Calculated properties

MoNbSe$_{4}$ in No. 8, sheet, 3-layer-thick film
functional: r²SCAN+D3(BJ)-ATM
cleavage energy: 0.39 J/m2

Bi$_{5}$SbTe$_{9}$ in No. 8, sheet, 2-layer-thick film
functional: r²SCAN+D3(BJ)
cleavage energy: 0.31 J/m2

MoSeTe in No. 186, sheet, 2-layer-thick film
functional: PET-OMat-S+D3(BJ) (machine-learned potential)
cleavage energy: 0.62 J/m2

Pb$_{3}$K$_{2}$C$_{3}$O$_{9}$F$_{2}$ in No. 194, sheet, 2-layer-thick film
functional: PBE+D3(BJ)
cleavage energy: 0.52 J/m2

ordered InSe$_{0.5}$S$_{0.5}$ in No. 6, sheet, 1 monolayer
functional: PBE+D3(BJ)
cleavage energy: 0.30 J/m2

WTaS$_{2}$Te$_{2}$ in No. 8, sheet, 1 monolayer
functional: r²SCAN+D3(BJ)
cleavage energy: 0.52 J/m2

1T-SnSSe, sheet, 3-layer-thick film
functional: PBE+D3(BJ)
cleavage energy: 0.36 J/m2

ScSb3Se2Te4 in Pm, sheet, 2 layers
functional: PET-MAD-S 1.6+D3(BJ) (machine-learned potential)
cleavage energy: 0.36 J/m2

Bi3SbTe6 in Cm, sheet, 2 layers
functional: PBE+D3(BJ)
cleavage energy: 0.45 J/m2

alpha-GeSe in Pnma, sheet, 4 layers
functional: rVV10
cleavage energy: 0.49 J/m2

tin(IV) fluoride (SnF$_{4}$) in No. 139, sheet, 1 monolayer
functional: PBE+D3(BJ)
cleavage energy: 0.29 J/m2

2H-molybdenum ditelluride, sheet, 1 monolayer
functional: vdW-DF-cx
cleavage energy: 0.40 J/m2

Li$_{4}$OI$_{2}$ in No. 139, sheet, 3-layer-thick film
functional: PBE+D3(BJ)
cleavage energy: 0.41 J/m2

α-molybdenum trioxide, sheet, 1 monolayer
functional: rev-vdW-DF2
cleavage energy: 0.28 J/m2

HfSSe in No. 10, sheet, 4-layer-thick film
functional: SevenNet-0+D3(BJ) (machine-learned potential)
cleavage energy: 0.44 J/m2

platinum disulfide (PtS$_{2}$) in No. 164, sheet, 3-layer-thick film
functional: PBE+D3(BJ)
cleavage energy: 0.62 J/m2

3R-zinc indium sulfide, sheet, 2-layer-thick film
functional: PBE+D3(BJ)
cleavage energy: 0.67 J/m2

W3MoS7Te in Cm, sheet, 2 layers
functional: PET-OMAD-S+D3(BJ) (machine-learned potential)
cleavage energy: 0.91 J/m2

ordered In$_{0.5}$Ga$_{0.5}$Te in No. 186, sheet, 1 monolayer
functional: r²SCAN+D3(BJ)
cleavage energy: 0.24 J/m2

boron nitride (BN) in No. 42, sheet, 2-layer-thick film
functional: optB88-vdW
cleavage energy: 0.55 J/m2

ZrHf$_{2}$S$_{2}$Se$_{4}$ in No. 8, sheet, 1 monolayer
functional: SevenNet-0+D3(BJ) (machine-learned potential)
cleavage energy: 0.43 J/m2

ordered Hf$_{0.5}$Zr$_{0.5}$SeTe in No. 10, sheet, 1 monolayer
functional: rVV10
cleavage energy: 0.39 J/m2

β-zirconium nitride chloride, sheet, 1 monolayer
functional: DFT (LDA)
cleavage energy: 0.15 J/m2

ordered Hf$_{0.5}$Zr$_{0.5}$SSe in No. 12, sheet, 2-layer-thick film
functional: MACE-MPA-0+D3(BJ) (machine-learned potential)
cleavage energy: 0.46 J/m2